First-principles data

We ran r2SCAN on RhZrAs (Pnma) and found that its ΔE_f is -1.2 eV per atom.